Sc2RhGe2 (No. 127)
functional: r2SCAN
volume per atom: 17.4 Å3/atom

Sc2Au4Zn3 (No. 12)
functional: r2SCAN
volume per atom: 17.5 Å3/atom

Zr8Ni3Ag (No. 123)
functional: r2SCAN
volume per atom: 19.2 Å3/atom

Rb2NiCo2S4 (No. 69)
functional: r2SCAN
volume per atom: 22.2 Å3/atom

ordered CaGa2.5Al1.5 (No. 115)
functional: r2SCAN
volume per atom: 20.3 Å3/atom

KAc5S8 (I-4)
functional: r²SCAN+rVV10
volume per atom: 26.4 Å3/atom

CaNiGa4 (Cmcm)
functional: r2SCAN
volume per atom: 17.1 Å3/atom

Li3Mg2PuO6 (No. 12)
functional: r2SCAN
volume per atom: 10.2 Å3/atom

CrPdPt3 (No. 12)
functional: r2SCAN
volume per atom: 14.8 Å3/atom

PmBi2PuO8 (No. 12)
functional: r2SCAN
volume per atom: 16.8 Å3/atom

MgCoRuSi (No. 216)
functional: r2SCAN
volume per atom: 12.3 Å3/atom

CePtGe (Pmmn)
functional: r2SCAN
volume per atom: 20.9 Å3/atom

MgPd15Bi4 (P4/mmm)
functional: r2SCAN
volume per atom: 16.8 Å3/atom

NaFe2Cl6 (No. 5)
functional: r²SCAN+U+rVV10
volume per atom: 25.9 Å3/atom

ordered FrIn0.5Ga0.5Cl3 (No. 225)
functional: r²SCAN+rVV10
volume per atom: 30.8 Å3/atom

Na2ZrSe2S (C2/m)
functional: r2SCAN
volume per atom: 22.9 Å3/atom